{"formula": "α-cristobalite SiO2(101) with 4.9 single silanols per nm²", "case": "reaction O-Zr(C5H5)(NMe2)2* + H2O → O-Zr(C5H5)(NMe2)(OH)* + HNMe2 (co-reactant's ligand exchange; following O-H* + ZrCp(NMe2)3 → O-Zr(C5H5)(NMe2)2* + HNMe2; the grafted Zr is bonded to one O of the surface), 1.63 nm² cell", "xc": "ωB97M-V//r2SCAN+rVV10", "remark": "not checked against measurements", "adsorption energy before reaction (negative if bound) [eV]": -0.65, "E_rxn (separated products vs. separated reactants) [eV]": -0.65, "reaction energy excluding product desorption (separated reactants to adsorbed products) [eV]": -1.04, "product desorption energy [eV]": 0.40}